Simulation summary

a vertical WSTe/W0.75Mo0.25Se2 heterostructure of monolayers was studied in r2SCAN+rVV10 with HSE06 band edges, where its CBO (WSTe relative to W0.75Mo0.25Se2) equals 0.559 eV.